{"compound": "C1 N3 Ta3 Ti1", "space_group": "P4mm", "method": "PET-OMAD-S (machine-learned potential)", "formation energy [eV per atom]": -1.21}
{"compound": "ordered Mg0.5Cd0.5GeAs2", "space_group": "I-4", "method": "vdW-DF2", "formation energy [eV per atom]": -0.21}
{"compound": "Ge1 Mg1 Ta1", "space_group": "P4/nmm", "method": "DFT-PBEsol", "formation energy [eV per atom]": -0.27}
{"compound": "Cu1 Ru2 W1", "space_group": "Pmmm", "method": "PET-MAD-S 1.6 (machine-learned potential)", "formation energy [eV per atom]": 0.10}
{"compound": "YBiO4", "space_group": "I41/amd", "method": "DFT-r2SCAN", "formation energy [eV per atom]": -2.02}
{"compound": "As1 Ga2 N4 Sb3", "space_group": "R3m", "method": "r2SCAN+SOC", "formation energy [eV per atom]": 0.31}
{"compound": "InAl3N2As2", "space_group": "P3m1", "method": "DFT-HSE06", "formation energy [eV per atom]": -0.42}
{"compound": "C2 O6 Rb1 Sc1", "space_group": "R-3", "method": "r2SCAN+D3(BJ)-ATM", "remark": "doubtful: it includes the strain energy of another functional's geometry", "formation energy [eV per atom]": -2.31}